DFT results

Crystal & System & Functional & Remark & Result \\
\hline
an O vacancy with 2 N in place of 2 O beside it near the interface of amorphous HfO2 on amorphous InGaZn4O7 & 0.2 Å into the amorphous HfO2 from interface 1 & HSE06 & one site in one model; the defect moves or rebonds away from this site & total spin magnetic moment (q = +2) 0.00 Bohr magnetons \\
interstitial H near the interfaces of HfO₂ over SiO₂ on Si(110) & 2.7 Å into the amorphous SiO2 from interface 3, the second interface of SiO2 with HfO2, bonded to 1 O at charge +1, bonded to 1 Hf at charge -1 & HSE06 & one site in one model; its depth differs with its charge & total spin magnetic moment (q = +1) 0.00 Bohr magnetons; H–O bond length, the shortest bond of the H atom, in charge state +1 0.968 Å; IAO atomic charge of H for the defect in charge state +1 0.41 e \\